compound; system; theory; e²qQ/h for ⁶⁹Ga [MHz]; net unpaired spin inside the atomic Voronoi polyhedron [electrons]
wurtzite GaN; fluorine-vacancy pair (F_N–V_Ga), charge 0, spin 1/2, about C1 symmetry, nucleus: Ga with 4 N at 1.92 to 1.95 Å, 1.92 Å from the atom with the most spin; r²SCAN on HSE06 geometries; -10.5; -0.006